Calculated properties

interstitial O2 in low-density a-InGaZnO4 (5.24 g/cm³), at a site beside a void where it rests at charge 0 as a triplet O2 molecule, with O bonded to no metal, and O bonded to no metal
functional: DFT (r2SCAN)
remark: a learned potential made the glass; not checked against measurements, and a related check on crystals missed; one site in one model; includes a lasting rearrangement of the glass
effective correlation energy U: 0.21 eV